{"formula": "AlB2-type TiB2(10-11) slab", "xc": "the study of adsorption in HSE06 (starting from r²SCAN's structures)", "E_ads of CO (HSE06) [eV]": -1.389}